{"formula": "transition state of the gas-phase ligand metathesis of ReF6 with AlCl3 yielding ReClF5 and AlCl2F", "case": "on the doublet potential energy surface, step 1 of 2", "xc": "ωB97X-D3(BJ)", "modulus of the imaginary frequency ω‡ [cm⁻¹]": 95, "sum of Hirshfeld atomic charges Σq over the fragment from reactant 1 [e]": 0.24, "excess of spin-up over spin-down electrons on the first reactant's atoms": 0.98}
{"formula": "the transition state of the gas-phase ligand exchange GaF3 + SiCl4 → GaClF2 + SiCl3F", "case": "singlet path", "xc": "ωB97X-D3(BJ)", "modulus of the imaginary frequency ω‡ [cm⁻¹]": 75, "sum of Hirshfeld atomic charges Σq over the fragment from reactant 1 [e]": -0.06}